| crystal | symmetry | theory | enthalpy of mixing ΔH_mix from the R-3m end members Mn2Co4AlSn and Mn2Co4AlSi [meV per atom] | isotropic Poisson ratio (VRH) | polycrystalline longitudinal elastic wave velocity vl [km s⁻¹] | speed of sound (shear waves, polycrystal) [km s⁻¹] | Debye temperature ΘD from the average sound velocity [K] |
|---|---|---|---|---|---|---|---|
| SnAl2Co8Mn4Si | C2/m | DFT (PBEsol) | 3.551 | 0.285 | 6.680 | 3.664 | 539.4 |